| Formula | Symmetry | System | Method | Remark | Result |
|---|---|---|---|---|---|
| polar o-phase (Pca21) ZrO<sub>2</sub> (100) film with 6 layers of metal ions and vacuum on both sides | - | polar axis ∥ c, uncapped, 1×2 cell, Zr-site Sm doping in the surface cation plane, 2 Sm and 1 O vacancy per 51 Å² | r²SCAN+rVV10 | not checked against measurements; the doped film is only metastable | solution energy (taking up bixbyite Sm2O3 and giving off monoclinic ZrO2) 0.036 eV per Sm; change on doping in the vacuum-level step (face near the dopants minus far face) -1.41 eV |
| gaseous PtBr2 | - | name: platinum dibromide | binary-encounter-Bethe (BEB) theory on G0W0 levels//ωB97X-D3(BJ) | not checked against measurements | total electron-impact ionization cross section at 100 eV 14.0 Å²; total electron-impact ionization cross section at 200 eV 10.9 Å²; total electron-impact ionization cross section at 500 eV 6.28 Å²; total electron-impact ionization cross section at 1000 eV 3.78 Å² |
| OH-functionalized amorphous SiO<sub>2</sub> (4.1 groups/nm²) | - | reaction O-H* + O-Pd(hfac)* → (O)2Pd* + Hhfac (later ligand exchange; following O-H* + Pd(hfac)2 → O-Pd(hfac)* + Hhfac; the grafted Pd is bonded to one O and one OH of the surface), in-plane supercell area of 1.45 nm² | HSE06-D3(BJ)//r²SCAN+rVV10 | not checked against measurements; may be largely strain; one patch of a glass that a learned potential made | reaction energy (to the separated products) 3.29 eV; reaction energy (to the adsorbed products, before desorption) 1.32 eV; desorption energy of the gaseous product 1.97 eV |
| β-gallium oxide | - | complex formed by an iron atom occupying a gallium lattice site and a magnesium atom occupying a gallium lattice site, ground-state configuration in each charge state | DFT-r2SCAN | not checked against measurements | transition level above valence band (+1/0) 0.56 eV; pressure coefficient of the transition level's height above the valence band (+1/0) 19 meV/GPa; pressure coefficient of the transition level's depth below the conduction band (+1/0) 26 meV/GPa |
| a shorted capacitor of polar (Pca21) ZrO2 (111) between Ru(0001) electrodes | - | 6 cation planes thick, hcp Ru strained to fit the film, abrupt single-domain model, polarization counted from cubic fluorite, with 1/2 O added for each outermost cation at its top interface, at the bottom electrode | TASK on r²SCAN+rVV10 geometries | the same calculation in r2SCAN+rVV10 missed its lab check; includes any change in the interface's bonding | change in the electron barrier on polarization switching (pointing away from the electrode minus toward it) -0.22 eV |
| unmodified platinum (111) | - | ordered monolayer of the phosphonic acid C6H7O3P (R-PO(OH)2 → RPO3* + H2, R = phenyl) | r²SCAN+rVV10 on rev-vdW-DF2 geometries | this kind of calculation missed its lab check | packing density with the lowest energy per molecule (out of 3.75, 4.28 and 5) 5.00 molecules/nm² |
| MoO2Cl2 adsorbed on Ge(110), with one H on each top Ge atom | - | coverage 0.74 per nm², intact | ωB97M-V//r²SCAN+rVV10 | not checked against measurements | adsorption energy (negative if bound) -0.40 eV |
| amorphous HfO2 with 6.7 OH per nm², then modified (added HF: 0.8 per nm²) | - | recoil ejection of F from the surface, kick along the outward normal to the F atom, which has 1 F-Hf bond to the surface and lies 0.48 Å below the highest atom, 1.19 nm² cell at 0 K | HSE06 on r²SCAN geometries | not checked against measurements; a learned potential made the glass | frozen-atom removal energy (to take neutral F far away with every atom frozen) 7.16 eV |
| zinc selenide (ZnSe) | - | potassium atom occupying a zinc lattice site | DFT-HSE06 | a charge may not be stable; not checked against measurements | zero phonon line (electron capture at charge 0) 1.82 eV; relaxation energy (electron capture at charge 0) 0.50 eV; mean phonon energy (electron capture at charge 0) 19 meV; classical barrier to nonradiative capture (electron capture at charge 0) 0.89 eV; emission peak if radiative (electron capture at charge 0) 1.33 eV; emission width at 300 K (electron capture at charge 0) 0.39 eV |
| YAl3N4 | Cm | Pd on Y's site, an ordered alloy | DFT-HSE06 | - | emission width at 300 K (electron capture at charge 0) 0.49 eV |
| the gas-phase protolysis Ga(CH3)2(NH2) + NH3 → Ga(CH3)(NH2)2 + CH4 | - | - | ωB97X-D3(BJ) | - | Ga-N distance (new bond in the first product) 1.82 Å; Ga-N Mayer bond order (new bond in the first product) 1.15; Hirshfeld charge on the Ga in the first product 0.53 e; H-C distance (new bond in the second product) 1.10 Å; H-C Mayer bond order (new bond in the second product) 1.00 |
| Ru(0001) (clean) | - | band of the bend of CH bonded to two C and Ru (mixed with the C-C stretch of CH bonded to two C and Ru; the highest in wavenumber of 6 such; 2 modes per cell) at the reacting site before the step C5H5* → C5H4* + H* (earlier: Cp is adsorbed alone), in-plane cell area of 1.0 nm² | DFT-PBEsol | not checked against measurements | infrared intensity (per cell, field normal to the surface) 0.0 km/mol |
| In-Ga-Zn oxide (amorphous, 3:1:2 metal atomic ratio) | - | O atom (bonded to 1 Ga and 2 Zn; 3.02 Å from the defect) at an O vacancy with one H 3.6 Å away (charge -1; as H on metal; the missing O was bonded to 3 In and 1 Ga; the metals nearest to the vacant site are Zn at 1.5 Å, Ga at 1.6 Å, In at 2.5 Å, Zn at 2.8 Å and Zn at 3.5 Å) | DFT-r2SCAN | not checked against measurements; a learned potential made the glass; it may ionize in a larger cell; metals trap two of the electrons, and in HSE06 such forms are almost never as stable as charge +1; without the cell's charged background, about 0.2 eV higher per unit of positive charge; with the core hole its sign may differ | initial-state O 1s binding-energy shift (relative to its element's mean in the defect-free film) -0.23 eV; initial-state O 1s binding-energy shift (relative to the same atom without the defect) 0.15 eV |
| bixbyite indium oxide | - | complex formed by an aluminum atom occupying an indium lattice site and a nitrogen atom occupying an oxygen lattice site, charge +2, spin 1/2, on the In site with 6 O at a mean 2.19 Å, about C1 symmetry, nucleus: O with 1 Al at 1.96 Å and 3 In at 2.17 to 2.22 Å, 2.82 Å from the atom with the most spin | PBEsol on HSE06 geometries | - | isotropic ¹⁷O hyperfine coupling a -9.13 MHz; axial ¹⁷O hyperfine coupling b (A∥ = a + 2b) -4.66 MHz; quadrupole coupling eQVzz/h of ¹⁷O -1.15 MHz; net spin on the atom (in its Voronoi cell) 0.029 electrons |
| CH<sub>3</sub>CHOH adsorbed on Ir(111) precovered with hexafluoroacetylacetonate at 1.9 per nm² | - | 1.61 nm² cell, hfac: hexafluoroacetylacetonate | rev-vdW-DF2 | this method missed its lab check on clean surfaces | formation energy (against CH4(g), H2O(g) and H2(g)) 1.11 eV |
| bare MgO(100) surface | - | surface Mg atom (bonded to 5 O, and to Cl of the adsorbate; 0.1 Å above the adsorbate-free surface's top heavy atom; one of 2 alike) beside the adsorbed product of the step Si2Cl6 → SiCl3* + SiCl3* (SiCl3 = trichlorosilyl), adsorbed at a surface density of 0.71 × 10¹⁴ per cm² | HSE06 ΔSCF on r²SCAN+rVV10 geometries | its lab check passed, but had no case like this; the product may have lower forms | core-level Mg 2p3/2 binding-energy shift (relative to the substrate's own line) 0.59 eV |
| hydroxylated ZnO(10-10) (wurtzite) with 3.0 terminal OH, 3.0 bridging OH and 3.0 H<sub>2</sub>O per square nanometre | - | reaction O-H* + Si2Cl6 → O-Si(SiCl3)Cl2* + HCl (first ligand exchange; SiCl3 = trichlorosilyl), A = 1.34 nm² per surface cell | r²SCAN+rVV10 | not checked against measurements | reaction energy (from the separated reactants to the separated products) -0.91 eV; reaction energy (from the separated reactants to the adsorbed products, before desorption) -1.15 eV; desorption energy of the gaseous product 0.24 eV |
| O/W(110) (2×1), 0.5 ML in threefold hollow sites | - | band of the rock of CH3 bonded to N (the highest in wavenumber of 3 such; one mode per cell) at the reacting site after the step SiMe3(NMe2) → SiMe3* + NMe2*, in-plane cell area of 1.1 nm² | r²SCAN+rVV10 | not checked against measurements; the product may have lower forms | infrared intensity (per cell, field normal to the surface) 2.4 km/mol |
| copper (Cu) | Fm-3m, no. 225 | ordered alloy with Nb on 1 of 16 Cu sites, charge-neutral Cu<sub>15</sub>Nb supercell (Im-3m) under uniaxial tensile stress along [110] | RPBE | - | true tensile stress (at 1% tensile strain) 1.00 GPa; true tensile stress (at 2.5% tensile strain) 2.17 GPa; true tensile stress (at 5% tensile strain) 3.29 GPa; true tensile stress (at 6.2% tensile strain) 3.58 GPa; true tensile stress (at 6.8% tensile strain) 3.67 GPa; true tensile stress (at 7.5% tensile strain) 3.59 GPa |
| Sb_Se in free-standing monolayer GaSe | - | - | DFT-HSE06 | such sites, shapes and spins missed their lab check | net spin moment (charge +1) 0.0 μB; distance from the Sb atom to its nearest neighbour, Se (charge +1) 2.62 Å; Bader charge of the Sb atom (charge +1) -0.05 e; net spin moment (charge 0) 1 μB; distance from the Sb atom to its nearest neighbour, Ga (charge 0) 2.59 Å; Bader charge of the Sb atom (charge 0) -0.27 e |
| amorphous In-Ga oxide (In:Ga = 3:1) | - | O atom (bonded to 3 In; 2.96 Å from the defect) at an O vacancy (charge +2; the missing O was bonded to 3 In and 1 Ga; nearest metals In at 2.1 Å, In at 2.2 Å, In at 2.6 Å, Ga at 2.6 Å and In at 3.6 Å) | LAK on r²SCAN geometries | such values missed their lab check; a learned potential made the glass | quadrupole coupling C_Q of ¹⁷O 5.39 MHz |
| polar orthorhombic ZrO<sub>2</sub> (space group Pca2_1) with 6.25% of the cations replaced by Sc and 3.12% of the anions replaced by H | - | no applied stress, Zr<sub>30</sub>Sc<sub>2</sub>O<sub>62</sub>H<sub>2</sub> quasirandom supercell (one configuration), homogeneous reversal via polar-spacer layer interchange | r²SCAN+rVV10 | the band's highest image may be no saddle; another path to the same state is lower | volume per cation site (at the transition state) 36.61 Å³; calculated band gap (at the transition state) 4.81 eV |
| NbN | P-6m2 | dissolved Na, rich limits set by the pure elements or spontaneous vacancies, ignoring other compounds | PBEsol on r²SCAN geometries | not checked against measurements; a structure wasn't relaxed in its final electronic state | equilibrium activation energy of diffusion as an interstitial, from its most stable site (Nb-rich) 8.43 eV; equilibrium activation energy of diffusion as an interstitial, from its most stable site (N-rich) 11.10 eV |
| single CuInP<sub>2</sub>S<sub>6</sub>-type layer of CuScP<sub>2</sub>Se<sub>6</sub> | - | uniform polarization reversal at fixed lattice, starting with the dipole pointing up, s is the path length over all atoms | r²SCAN+rVV10 | not checked against measurements | height of the mobile cation above the layer's middle at s = 0.28 Å 0.89 Å; height of the mobile cation above the layer's middle at s = 0.63 Å 0.59 Å; height of the mobile cation above the layer's middle at s = 0.92 Å 0.42 Å; height of the mobile cation above the layer's middle at s = 1.3 Å 0.21 Å; height of the mobile cation above the layer's middle at s = 1.68 Å 0.00 Å |